Computed values

| Formula | Space group | System | Theory | Result |
|---|---|---|---|---|
| SiCl4 (silicon tetrachloride) | I-42m, No. 121 | constrained to the SiBr4 lattice | PET-MAD-S 1.6+D3(BJ) (machine-learned potential) | lowest optical phonon at the zone centre (negative if imaginary) 35.46 cm⁻¹ |
| Al4Ni | R-3m, No. 166 | - | GGA-PBEsol | computed band gap 0.00 eV |